Computed values

Crystal	Case	Method	Remark	Result
the reaction CH2C(O)CC(CH)O* → CH2C(O)CCO* + CH* on Ir(211) precovered with 3.7 O per nm²	1.09 nm² cell	harmonic transition-state theory on r2SCAN+rVV10//rev-vdW-DF2	the same calculation in rev-vdW-DF2 missed its lab check on clean surfaces' barriers	log10 of the forward rate constant in s⁻¹ (200 °C) -2.1; log10 of the forward rate constant in s⁻¹ (300 °C) 0.9; log10 of the forward rate constant in s⁻¹ (400 °C) 2.9; log10 of the backward rate constant in s⁻¹ (300 °C, per site at unit coverages) 0.7
loss of one O atom from adsorbed MoO₂Cl₂ to the Mo(110) surface, leaving MoOCl₂* and O*, at an aluminum precoverage of 14.3 atoms per nm²	1.12 nm² cell	harmonic transition-state theory on r2SCAN+rVV10//rev-vdW-DF2	the same calculation in rev-vdW-DF2 missed its lab check on clean surfaces' barriers; it may split as it lands; may be too fast, as any rise to the separated fragments isn't counted	log10 of the forward rate constant in s⁻¹ (200 °C) 2.9; log10 of the forward rate constant in s⁻¹ (300 °C) 4.8; log10 of the forward rate constant in s⁻¹ (400 °C) 6.1
reaction HI* → H* + I* on Rh(111) precovered with 1.9 (EtCp) per nm²	1.57 nm² cell	harmonic transition-state theory on rev-vdW-DF2	this method missed its lab check on clean surfaces' barriers; the saddle is mainly another motion than the bond's breaking	log10 of the forward rate constant in s⁻¹ (200 °C) 12.0; log10 of the forward rate constant in s⁻¹ (300 °C) 12.1; log10 of the forward rate constant in s⁻¹ (400 °C) 12.2; log10 of the backward rate constant in s⁻¹ (300 °C, per site at unit coverages) -5.3